When MgW6O12 (space group R-3) (ion: O, by: vacancy, directions: 1) is calculated with r2SCAN (on a learned potential's structures, which DFT didn't relax again where its forces were small, with any size correction from that potential's own relaxations), the O vacancy migration barrier along the lowest-energy path is 1.53 eV. When sillimanite (Al2SiO5) (space group Pnma) (ion: O, by: vacancy, directions: 1) is calculated with r2SCAN (on a learned potential's structures, which DFT didn't relax again where its forces were small, with any size correction from that potential's own relaxations) (remark: here with no correction for the supercell's size), the O vacancy migration barrier along the lowest-energy path is 2.87 eV.